DFT results

monoclinic Li<sub>5</sub>AuO<sub>4</sub> (space group C2/m) by r2SCAN meta-GGA -> mean Bader basin volume (Li) 3.0 Å³, mean Bader basin volume (Au) 22.1 Å³, mean Bader basin volume (O) 16.0 Å³